Calculated properties

IrPSe [P213]
functional: r²SCAN
modulus of rigidity (G): 125 GPa
Young's modulus: 306 GPa

(001)-oriented ScZr2In surface [P4/mmm]
functional: r²SCAN+rVV10
γ_surf: 1.7 J/m^2

GdHf2N3 [P-3m1], (10-12) surface
functional: r²SCAN
γ_surf: 1.5 J/m^2

rhombohedral Sb2Se3 [R-3m]
functional: r²SCAN+D4
theoretical density: 5.83 g/cm3
experimental value: Sb2Se3 (Pnma): density 5.81 g/cm³ (300 K)

orthorhombic perovskite SrHfO3 [Pnma]
functional: the study of doping limits (r²SCAN, against HSE06's band edges)
E_pin(p-type) − E_VBM: 0.97 eV
upper limit of the Fermi level under n-type doping, measured down from the CBM: 0.07 eV

(201)-oriented ErCoSi surface [Pnma]
functional: r²SCAN
γ_surf: 1.7 J/m^2

ZrRh3B [Pm-3m]
functional: r²SCAN
crystal elongation from the Wulff construction: 1
flatness of the equilibrium crystal shape: 1
surface energy weighted by Wulff facet area fractions: 2.259 J/m^2
ΔE_f (5 nm particle): -0.559 eV per atom
Wadell sphericity of the Wulff polyhedron: 0.98

Pr2BiN [P4/nmm]
functional: r²SCAN
crystal elongation from the Wulff construction: 1
flatness of the equilibrium crystal shape: 2.1
area fraction of the dominant facet family in the Wulff shape: 52 %
surface energy weighted by Wulff facet area fractions: 0.52 J/m^2
ΔE_f (5 nm particle): -1.219 eV per atom
Wadell sphericity of the Wulff polyhedron: 0.77

CaAg2Ga [Pnma]
functional: r²SCAN
theoretical density: 6.52 g/cm3
energy relative to competing phases: 20 meV per atom
atomisation energy per atom: 2.99 eV per atom
DOS at the Fermi level: 0.31 per eV per atom

Bi10Te3 [R-3m]
functional: r²SCAN+rVV10
formation energy: -0.1 eV per atom

MgB4 [Pnma]
functional: AFQMC on cohesion (against r²SCAN+rVV10)
ΔE_coh (AFQMC − DFT): -0.33 eV per atom

In2GeS4 [C2/m]
functional: HSE06
theoretical direct gap E_g^dir: 1.73 eV

CaGd2BeO5 [Pna2_1]
functional: r²SCAN
theoretical density: 7.10 g/cm3
energy relative to competing phases: 8 meV per atom
atomisation energy per atom: 6.56 eV per atom

HfTa3C4 [R-3m]
functional: r²SCAN
B_0: 316 GPa

(102)-oriented TmNiC2 surface [Amm2], nonmagnetic calculation
functional: r²SCAN
γ_surf: 1.8 J/m^2

(20-21)-oriented NiAs-type VP surface [P6_3/mmc]
functional: r²SCAN+rVV10
WF: 4.9 eV

Li2NiSnO4 [P2/m]
functional: r²SCAN+U
modulus of rigidity (G): 66 GPa
Young's modulus: 167 GPa

(1-11)-oriented Zn15SnGe16As8P24 surface [P1]
functional: r²SCAN
γ_surf: 0.8 J/m^2

V6Ni16Si7 [Fm-3m]
functional: r²SCAN
V/N: 11 Å^3/atom

(111)-oriented WPt surface [Fd-3m]
functional: RPBE
remark: on the W3Pt side of (111), next to Pt and W
final-state energy E_FS for N2 dissociation (adjacent fragments, RPBE): -1.95 eV

stannite Cu2ZnSiS4 [I-42m]
functional: HSE06
theoretical direct gap E_g^dir: 2.55 eV
experimental value: Cu2ZnSiS4 (wurtz-stannite, Pmn21): smallest direct gap 3.48 eV (single crystal, E parallel to c, extrapolated to 0 K, piezoreflectance)

(100)-oriented ZrNb3C4 surface [Pm-3m]
functional: r²SCAN
γ_surf: 1.5 J/m^2

HfNb5C6 [C2/m]
functional: r²SCAN
formation energy: -0.7 eV per atom

Ba3Lu4O9 [R32], (10-17) surface
functional: r²SCAN
γ_surf: 1.1 J/m^2